First-principles data

compound & system & theory & remark & result \\
\hline
gaseous FeI(CO)3⁺ & quintet, cation of: tricarbonyliodoiron & ωB97X-D3(BJ) & a ground state's spin is unsure & interatomic distance d(Fe-I) 2.422 Å; iron–carbon distance (centre to ligand) 2.145 Å; minimum C-Fe-C angle 101 degrees; widest angle at iron between two Fe–C bonds 128 degrees; smallest angle between Fe–C and Fe–I bonds at the same Fe atom 102 degrees; widest C–Fe–I angle 110 degrees \\
gaseous FeI3 & - & PBE0-D3(BJ) & - & r(Fe-I) between the central atom and the ligand 2.462 Å; partial charge on the central Fe from IAO population analysis 1.24 e; net atomic charge of the central iron atom by Bader partitioning 1.15 e \\